First-principles data

Crystal; Symmetry; Case; Theory; Remark; Result
Fr4NaAg3S4; C2/m; -; r2SCAN; -; "reciprocal of the direction-averaged inverse hole effective mass 1.239 m0; mixing energy relative to FrAgS and FrNaS in the Cmcm structure -1.470 meV atom⁻¹"
YBr3; R-3; sheet, 1 layer; r²SCAN+D3(BJ); doubtful; reciprocal of the direction-averaged inverse hole effective mass 1.405 m0
monoclinic Cs2BeO2; C2/m; -; LDA; -; reciprocal of the direction-averaged inverse hole effective mass 4.268 m0
rhombohedral Ca4N2ClI; R-3m; -; SOGGA; -; reciprocal of the direction-averaged inverse hole effective mass 0.552 m0
monoclinic K2TiBr4I2; C2/m; -; TPSS; doubtful; reciprocal of the direction-averaged inverse hole effective mass 1.665 m0
HgZnO2; R-3m; -; PBEsol; doubtful; reciprocal of the direction-averaged inverse hole effective mass 1.240 m0
HfZrS3Se; C2/m; sheet, 5 layers; rVV10; -; reciprocal of the direction-averaged inverse hole effective mass 0.235 m0
orthorhombic Ag2SnSe3; Cmc2_1; -; HLE16; doubtful; reciprocal of the direction-averaged inverse hole effective mass 1.978 m0
PbSn3Se4; Pm; -; rev-vdW-DF2; -; reciprocal of the direction-averaged inverse hole effective mass 0.109 m0
rhombohedral MgPbSe2; R3m; -; r²SCAN+rVV10; -; reciprocal of the direction-averaged inverse hole effective mass 0.393 m0
monoclinic Ti2Si3C5; Cm; -; r2SCAN; doubtful; reciprocal of the direction-averaged inverse hole effective mass 1.899 m0
monoclinic RbSc5Te7Se; Cm; -; LDA; -; reciprocal of the direction-averaged inverse hole effective mass 0.225 m0
Mg2GeSiN4; Pmn21; -; OFR2; doubtful; reciprocal of the direction-averaged inverse hole effective mass 1.414 m0
monoclinic Li3PSSe3; Cm; -; HSE06; -; reciprocal of the direction-averaged inverse hole effective mass 1.091 m0
monoclinic Rb2SrZn2SeS3; Cm; -; LDA; doubtful; reciprocal of the direction-averaged inverse hole effective mass 0.927 m0
monoclinic NaLiH6Si4O12; Cc; -; r²SCAN+D3(BJ); doubtful; reciprocal of the direction-averaged inverse hole effective mass 9.223 m0